DFT results

- clean TiN(100) surface, reaction [C6H6N]* + Si2Cl6 → Cl* + [C6H6N]Si(SiCl3)Cl2 at a full inhibitor layer of aniline (bound by aniline → C6H6N* + ½ H2; 4.5 per nm²), 1.78 nm² cell, gas at 10 Pa: transition-state theory on r2SCAN+rVV10 (remark: not checked against measurements; a higher saddle may lie on the way; its electronic state is in doubt; with estimated vibrations) Arrhenius activation energy at 400 °C, relative to the adsorbed state 2.51 eV, log10 of the frequency factor for reaction of the adsorbed molecule in s⁻¹ at 400 °C 11.8, log10[k(400 °C)/s⁻¹] for the adsorbed precursor state reacting -7.1
- bare amorphous HfO₂ surface, HfCl4 adsorbed on a full inhibitor layer of aniline (bound by aniline → C6H6N* + H*; 1.7 per nm²), less one molecule per cell,, 1.19 nm² cell: HSE06-D3(BJ)//r2SCAN+rVV10 (remark: not checked against measurements; one patch of a glass that a learned potential made; the reference layer relaxed to a lower form) adsorption energy of the intact molecule, negative when bound -3.30 eV